Simulation summary

GGA-PBEsol predicts that rutile TiO2 with 1 Y for Ti and 1 Sb for Ti in 8 formula units (lowest arrangement found, stress-free, space group C2/m, the ideal rutile cell's axes a ≤ b, single domain at 0 K and fixed strain) (remark: the same calculation in r2SCAN+rVV10 missed its lab check; functionals disagree on whether it's polar; undoped rutile TiO2 comes out much too soft) has a mean static relative permittivity of 103, a total (electronic + ionic) dielectric constant along a of 61.7, a static dielectric constant along b of 61.7 and a static k value in the c direction of 186. DFT-LDA predicts that P21/c HfO2 with 6.25% of the cations replaced by Gd, charge-balanced by O vacancies at 1.56% site concentration (epitaxially strained to the (111) plane of the polar phase at 0% biaxial strain, in its own lowest-energy orientation, single Hf30Gd2O63 SQS) (remark: not checked against measurements; the monoclinic phase is strongly distorted) has an average low-frequency dielectric constant at constant strain of 25.3, a static relative permittivity perpendicular to the film, strain fixed, long axis ~55° and twofold axis ~55° from the normal, normal in its acute angle of 23.5, a one third of the trace of the optical dielectric tensor of 4.94, a minimum principal value of the static relative permittivity tensor at fixed strain of 17.3, a middle eigenvalue of the static dielectric tensor at fixed strain of 23.1 and an ε_max^S (static, largest principal value) of 35.4. GGA-PBEsol predicts that P21/c HfO2 with 6.25% of the cations replaced by La, charge-balanced by O vacancies at 1.56% site concentration (epitaxially strained to the (001) plane of the polar phase at -2% biaxial strain, in its own lowest-energy orientation, single Hf30La2O63 SQS) (remark: not checked against measurements) has an average low-frequency dielectric constant at constant strain of 18.2, a zero-frequency out-of-plane permittivity, strain-clamped, with the long axis along the film normal and an in-plane twofold axis of 15.9, a one third of the trace of the optical dielectric tensor of 5.00, a minimum principal value of the static relative permittivity tensor at fixed strain of 15.6, a middle eigenvalue of the static dielectric tensor at fixed strain of 19.0 and an ε_max^S (static, largest principal value) of 19.9. HSE gives ZrO2 in the tetragonal P42/nmc structure with Fe replacing 12.5% of the cations, charge-balanced by vacancies on 3.12% of the O sites (relaxed lattice parameters and positions (zero stress), one Zr28Fe4O62 SQS, no configurational averaging) (remark: the same calculation in r2SCAN+rVV10 missed its lab check; the tetragonal cell is distorted, and is tetragonal only on average) an average low-frequency dielectric constant at constant strain of 28.6, a minimum principal value of the static relative permittivity tensor at fixed strain of 24.0, a middle eigenvalue of the static dielectric tensor at fixed strain of 29.6 and an ε_max^S (static, largest principal value) of 32.4. r2SCAN+rVV10 predicts that monoclinic (P21/c) ZrO2 with Be on 3.12% of the cation sites and compensating vacancies on 1.56% of the O sites (clamped to the polar phase's (001) plane at +2% biaxial strain, in its own lowest orientation, one quasi-random Zr31BeO63 cell) (remark: not checked against measurements) has an average low-frequency dielectric constant at constant strain of 19.3, a low-frequency clamped dielectric constant normal to the film, long and twofold axes in-plane of 21.4, a one third of the trace of the optical dielectric tensor of 4.78, a minimum principal value of the static relative permittivity tensor at fixed strain of 16.3, a middle eigenvalue of the static dielectric tensor at fixed strain of 20.2 and an ε_max^S (static, largest principal value) of 21.4. r²SCAN predicts that polar orthorhombic (Pca21) HfO2 with Ce on 18.8% of the cation sites (stress-free, one quasi-random Hf26Ce6O64 cell) has an average low-frequency dielectric constant at constant strain of 26.0, a static dielectric constant for E ∥ a (long axis), clamped cell of 22.4, an ε22^S (static) of 27.1 and a static relative permittivity εr along the polar c-axis at constant strain of 28.5. r2SCAN+rVV10 with PBEsol's Born charges and ε∞ gives Ga-doped rutile TiO2 with 2 Ga replacing Ti and 1 O vacancy per 8 formula units (lowest-energy ordering found, stress-free lattice, symmetry P1, ideal rutile axes chosen so that a ≤ b, single domain, mechanically clamped response at 0 K) (remark: this method missed its lab check; a very soft mode makes the permittivity uncertain along one axis; functionals disagree on whether it's polar; the cell is polar, so this may be a frozen ferroelectric's response; undoped rutile TiO2 comes out much too soft) a mean static relative permittivity of 172, a total (electronic + ionic) dielectric constant along a of 224, a static dielectric constant along b of 238 and a static k value in the c direction of 54.6. DFT-LDA predicts that P21/c HfO2 with 6.25% of the cations replaced by Sc, charge-balanced by O vacancies at 1.56% site concentration (epitaxially strained to the (111) plane of the polar phase at -2% biaxial strain, in its own lowest-energy orientation, single Hf30Sc2O63 SQS) (remark: not checked against measurements; the monoclinic phase is strongly distorted) has an average low-frequency dielectric constant at constant strain of 20.6, a static relative permittivity perpendicular to the film, strain fixed, long axis ~55° and twofold axis ~55° from the normal, normal in its acute angle of 20.6, a one third of the trace of the optical dielectric tensor of 4.95, a minimum principal value of the static relative permittivity tensor at fixed strain of 15.6, a middle eigenvalue of the static dielectric tensor at fixed strain of 19.8 and an ε_max^S (static, largest principal value) of 26.2. r2SCAN+rVV10 with PBEsol's Born charges and ε∞ gives anatase TiO2:Al (2 Al replacing Ti, 1 O vacancy, 12-formula-unit cell) (lowest-energy configuration found, relaxed to zero stress, space group C2/m, parent anatase axes with a ≤ b, single domain at 0 K and constant strain) (remark: this method missed its lab check) a mean static relative permittivity of 30.6, a total (electronic + ionic) dielectric constant along a of 32.3, a static dielectric constant along b of 38.4 and a static k value in the c direction of 21.0. DFT-LDA predicts that P21/c HfO2 with 3.12% of the cations replaced by Mg, charge-balanced by O vacancies at 1.56% site concentration (epitaxially strained to the (111) plane of the polar phase at +3% biaxial strain, in its own lowest-energy orientation, single Hf31MgO63 SQS) (remark: not checked against measurements) has an average low-frequency dielectric constant at constant strain of 18.3, an out-of-plane static permittivity at fixed strain, long axis about 55° and twofold axis about 55° from the film normal, with the normal inside the obtuse monoclinic angle of 18.8, a one third of the trace of the optical dielectric tensor of 5.03, a minimum principal value of the static relative permittivity tensor at fixed strain of 15.1, a middle eigenvalue of the static dielectric tensor at fixed strain of 19.4 and an ε_max^S (static, largest principal value) of 20.5. r²SCAN gives monoclinic (P21/c) Hf0.5Zr0.5O2 with Si on 6.25% of the cation sites (clamped to the polar phase's (001) plane at +3% biaxial strain, in its own lowest orientation, one quasi-random Hf15Zr15Si2O64 cell) (remark: not checked against measurements) an average low-frequency dielectric constant at constant strain of 18.8, a low-frequency clamped dielectric constant normal to the film, long and twofold axes in-plane of 20.3, a one third of the trace of the optical dielectric tensor of 4.57, a minimum principal value of the static relative permittivity tensor at fixed strain of 16.3, a middle eigenvalue of the static dielectric tensor at fixed strain of 19.6 and an ε_max^S (static, largest principal value) of 20.7. GGA-PBEsol predicts that monoclinic HfO2, space group P21/c, with Ti substituted on 6.25% of the cation sublattice (relaxed lattice parameters and positions (zero stress), one Hf30Ti2O64 SQS, no configurational averaging) has an average low-frequency dielectric constant at constant strain of 19.4, a minimum principal value of the static relative permittivity tensor at fixed strain of 15.6, a middle eigenvalue of the static dielectric tensor at fixed strain of 20.1 and an ε_max^S (static, largest principal value) of 22.6. HSE gives HfO2 in the tetragonal P42/nmc structure with Bi replacing 12.5% of the cations, charge-balanced by vacancies on 3.12% of the O sites (relaxed lattice parameters and positions (zero stress), one Hf28Bi4O62 SQS, no configurational averaging) (remark: the same calculation in r2SCAN+rVV10 missed its lab check; the tetragonal cell is distorted, and is tetragonal only on average) an average low-frequency dielectric constant at constant strain of 32.8, a minimum principal value of the static relative permittivity tensor at fixed strain of 23.4, a middle eigenvalue of the static dielectric tensor at fixed strain of 31.2 and an ε_max^S (static, largest principal value) of 43.9. GGA-PBEsol gives a rutile TiO2 supercell (8 formula units) with 1 Y and 1 P substituting for Ti atoms (lowest-energy ordering found, stress-free lattice, symmetry P1, ideal rutile axes chosen so that a ≤ b, single domain, mechanically clamped response at 0 K) (remark: the same calculation in r2SCAN+rVV10 missed its lab check; the cell is polar, so this may be a frozen ferroelectric's response; undoped rutile TiO2 comes out much too soft) a mean static relative permittivity of 46.9, a total (electronic + ionic) dielectric constant along a of 45.8, a static dielectric constant along b of 52.0 and a static k value in the c direction of 42.8. r2SCAN+rVV10 gives polar orthorhombic ZrO2 (space group 29) with cation-site Y at 6.25% and compensating O vacancies on 1.56% of the O sublattice ((001) epitaxial film, 0% biaxial strain, alloy modeled by one Zr30Y2O63 SQS) (remark: not checked against measurements) an average low-frequency dielectric constant at constant strain of 25.2, a clamped out-of-plane dielectric constant of the film (static) of 28.2, a one third of the trace of the optical dielectric tensor of 4.97, a static dielectric constant for E ∥ a (long axis), clamped cell of 21.2, an ε22^S (static) of 26.3 and a static relative permittivity εr along the polar c-axis at constant strain of 28.2. DFT-LDA gives polar orthorhombic ZrO2 (space group 29) with cation-site Al at 18.8% and compensating O vacancies on 4.69% of the O sublattice (relaxed lattice parameters and positions (zero stress), one Zr26Al6O61 SQS, no configurational averaging) (remark: the polar phase is strongly distorted) an average low-frequency dielectric constant at constant strain of 25.8, a static dielectric constant for E ∥ a (long axis), clamped cell of 20.4, an ε22^S (static) of 25.9 and a static relative permittivity εr along the polar c-axis at constant strain of 31.2. DFT-LDA predicts that perovskite CaTiO3 with 6 Ti replaced by Hf in a supercell of 8 formula units (one stress-free quasi-random supercell, space group: P1, pseudocubic axes: a ≤ b ≤ c, single domain, temperature: 0 K, strain: fixed) (remark: the same calculation in r2SCAN+rVV10 missed its lab check; the cell is polar, so this may be a frozen ferroelectric's response; r2SCAN+rVV10 overestimates undoped CaTiO3's permittivity) has a mean static relative permittivity of 37.6, a total (electronic + ionic) dielectric constant along a of 52.6, a static dielectric constant along b of 33.8 and a static k value in the c direction of 26.3. r²SCAN gives polar orthorhombic (Pca21) ZrO2 with Se on 1.56% of the anion sites (Zr32O63Se periodic cell, no epitaxial constraint, relaxed lattice) an average low-frequency dielectric constant at constant strain of 26.8, a static dielectric constant for E ∥ a (long axis), clamped cell of 22.9, an ε22^S (static) of 29.0 and a static relative permittivity εr along the polar c-axis at constant strain of 28.5. DFT-LDA predicts that the Ruddlesden–Popper (RP) compound Sr5Ti4O13 ((001) film clamped to the lattice of SrVO3, space group Ccce, the ideal Ruddlesden-Popper cell's axes a ≤ b, single domain at 0 K and fixed strain) (remark: the same calculation in r2SCAN+rVV10 missed its lab check) has a mean static relative permittivity of 75.5, an out-of-plane static dielectric constant of 60.2, a total (electronic + ionic) dielectric constant along a of 83.2, a static dielectric constant along b of 83.2 and a static k value in the c direction of 60.2. GGA-PBEsol gives Ruddlesden-Popper Sr3Ti2O7 ((001) film at -1% biaxial strain, space group I4/mmm, the ideal Ruddlesden-Popper cell's axes a ≤ b, single domain at 0 K and fixed strain) (remark: the same calculation in r2SCAN+rVV10 missed its lab check) a mean static relative permittivity of 77.0, an out-of-plane static dielectric constant of 32.7, a total (electronic + ionic) dielectric constant along a of 99.2, a static dielectric constant along b of 99.2 and a static k value in the c direction of 32.7. HSE predicts that P21/c HfO2 with 12.5% of the cations replaced by Sc, charge-balanced by O vacancies at 3.12% site concentration (relaxed lattice parameters and positions (zero stress), one Hf28Sc4O62 SQS, no configurational averaging) has an average low-frequency dielectric constant at constant strain of 16.6, a minimum principal value of the static relative permittivity tensor at fixed strain of 14.4, a middle eigenvalue of the static dielectric tensor at fixed strain of 17.3 and an ε_max^S (static, largest principal value) of 18.1. r2SCAN+rVV10 with PBEsol's Born charges and ε∞ gives perovskite SrHfO3 with 6 Ba for Sr in 8 formula units (one quasi-random cell, stress-free, space group P2/m, pseudocubic axes a ≤ b ≤ c, single domain at 0 K and fixed strain) (remark: this method missed its lab check; its symmetry isn't settled) a mean static relative permittivity of 37.1, a total (electronic + ionic) dielectric constant along a of 37.8, a static dielectric constant along b of 38.9 and a static k value in the c direction of 34.6. HSE predicts that polar orthorhombic Hf0.75Zr0.25O2 (space group 29) with cation-site La at 12.5% and compensating O vacancies on 3.12% of the O sublattice (relaxed lattice parameters and positions (zero stress), one Hf21Zr7La4O62 SQS, no configurational averaging) (remark: the polar phase is strongly distorted) has an average low-frequency dielectric constant at constant strain of 24.9, a static dielectric constant for E ∥ a (long axis), clamped cell of 22.0, an ε22^S (static) of 24.6 and a static relative permittivity εr along the polar c-axis at constant strain of 27.9. r2SCAN+rVV10 with PBEsol's Born charges and ε∞ gives BaTiO3 with the perovskite structure ((001) film at +1% biaxial strain, space group Amm2, pseudocubic axes a ≤ b, single domain at 0 K and fixed strain) (remark: this method missed its lab check; a very soft mode makes the permittivity uncertain normal to the film; functionals disagree over twofold along one direction; the cell is polar, so this may be a frozen ferroelectric's response) a mean static relative permittivity of 482, an out-of-plane static dielectric constant of 1380, a total (electronic + ionic) dielectric constant along a of 32.5, a static dielectric constant along b of 32.5 and a static k value in the c direction of 1380.